Simulation summary

Ti<sub>2</sub>Ir<sub>13</sub>Rh (Cm, #8), closely spaced impurity pair by HSE06 -> density of states N(E) averaged over approximately E<sub>F</sub> ± 0.4 eV 0.537 states/eV per atom
CaRu<sub>2</sub>GeAs(1 0 0) slab (I4mm, #107), 4.2 Å thick film by GGA-PBEsol -> workfunction 4.30 eV
UCoAs<sub>2</sub>(1 0 0) slab (P4/nmm, #129), 3.9 Å thick film by GGA-PBEsol -> surface formation energy 1.34 J m-2
Bi<sub>2</sub>O<sub>2</sub>S(1 0 0) slab (Pnnm, #58), 7.6 Å thick film by HSE06 -> computed lowest direct band-gap energy E<sub>dir</sub> 2.616 eV
InSb (P3m1, #156), Pd incorporated on the In sublattice, sublattice concentration 1/18 by GGA-PBEsol (remark: doubtful: it includes the strain energy of another functional's geometry) -> substitution energy 1.04 eV
SnSi<sub>5</sub> (Cmc2<sub>1</sub>, #36), In incorporated on the Si sublattice (site 2 of 5), sublattice concentration 1/30 by HSE06 -> substitution energy 0.96 eV
Zr<sub>3</sub>Fe<sub>2</sub>Cu(1 1 0) slab (P4/mmm, #123), 6.6 Å thick film by LDA -> computed E<sub>gap</sub> 0.00 eV
Cs2TeI4 (I4/mmm), neutral Te vacancy, 28-atom cell by r²SCAN (remark: doubtful) -> total spin moment per cell 2 μB
YScGe2 (Pmc21), (010) surface, 16.7 Å film by GGA-PBEsol -> workfunction 3.52 eV
LaPd<sub>2</sub>Ga(11-20) slab (R-3m, #166), 13.1 Å thick film by HISS -> workfunction 3.69 eV
Lu<sub>3</sub>Sc<sub>3</sub>In<sub>2</sub>O (Fmm2, #42) by GGA-PBEsol -> density of states N(E) averaged over approximately E<sub>F</sub> ± 0.4 eV 0.926 states/eV per atom, mixing energy relative to Sc<sub>6</sub>In<sub>2</sub>O and Lu<sub>6</sub>In<sub>2</sub>O in the Fm-3m structure 10.52 meV per atom
delta-Pd<sub>2</sub>Al<sub>3</sub>(11-20) slab, 4.2 Å thick film by GGA-PBEsol -> workfunction 4.69 eV
EuH2 (Pnma) by PBEsol+U+SOC -> maximum site-projected spin moment 6.678 μB, magnitude of the largest atomic orbital magnetic moment 0.042 μB
Nb<sub>3</sub>Al<sub>2</sub>C (P4<sub>1</sub>32, #213), F incorporated on the C sublattice, sublattice concentration 1/4 by LDA -> computed energy gap between occupied and unoccupied states 0.000 eV
WMoGe<sub>4</sub>(0 1 0) slab (Cmmm, #65), 16.4 Å thick film by r2SCAN+SOC -> workfunction 4.50 eV
ScIn<sub>2</sub>Al<sub>2</sub>N<sub>5</sub> (Imm2, #44) by DD-RSH-CAM -> computed largest gap near E<sub>F</sub> 3.071 eV, computed energy gap between occupied and unoccupied states 3.071 eV